| compound | space group | method | remark | energy relative to the Pc structure [meV/atom] |
|---|---|---|---|---|
| HfTiO₄ | Cmmm | SevenNet-l3i5 (machine-learned potential) | - | 29.71 |
| MgZnO₂ | P3m1 | DFT-r2SCAN | doubtful: it includes the strain energy of another functional's geometry | 1.29 |
| HfZrO₄ | P2₁/c | DFT-PBEsol | - | 47.07 |
| M-type LuTaO4 | C2/c | DFT-PBE | doubtful: it includes the strain energy of another functional's geometry | -21.73 |